Simulation summary

Within DFT (PBEsol), VSi₄C₄Sn (Cm) is found to have a mean distance from the V site to its 4 nearest neighbours of 2.266 Å. VHfSi₄C₆ (Cm) was studied in r2SCAN meta-GGA, where its mean distance from the V site to its 4 nearest neighbours equals 2.009 Å. Sn₃VS₄Te₄ (C2) was studied in DFT (PBEsol), where its mean distance from the V site to its 4 nearest neighbours equals 2.327 Å. Within DFT (PBEsol), AgVI4 (C2) is found to have a mean distance from the V site to its 4 nearest neighbours of 2.565 Å.